Simulation summary

Formula  Symmetry  System  Method  Remark  Result
Mg$_5$SSe$_4$(010) surface  Immm  10.8 Å thick film  HLE17  -  VBM depth below vacuum 6.51 eV
PdCu4In  F-43m  Fe substituting for Cu, 1 in 16  DFT (PBEsol)  -  energy of substitution 0.88 eV
Pb$_4$Cd$_2$Sn$_2$AsTe$_7$  P1  dopants close together  DFT-LDA  doubtful: the reference from which the result counts may be unsound  pairwise interaction energy ΔE$_{int}$ (positive = repulsive) 0.106 eV
Cr$_3$CN(110) surface  Cmcm  10.5 Å thick film  DFT (PBEsol)  -  D(E) averaged from about 0.2 eV below to about 0.2 eV above E$_F$ 0.917 states/eV per atom